Calculated properties

thermal atomic layer deposition of Mo on Mo(110) using Mo(CO)6, CH3CH2I and H2, pulsed in that order, doses: 10 Pa for 2 s then 100 Pa for 10 s then 100 Pa for 10 s, with 5 s purges
functional: a mean-field microkinetic model on RPBE//rev-vdW-DF2 (worse than guessing on published processes)
remark: this model missed its lab check; the model has no sink for the precursor's carbon, so any that stays limits growth; saturation is unsure, as dense layers rebuild the surface; unlimited, CVD-like growth from an endless supply of gas, with solid C favoured; not yet steady
net per-cycle Mo growth at 300 °C: 7.8 atoms/nm²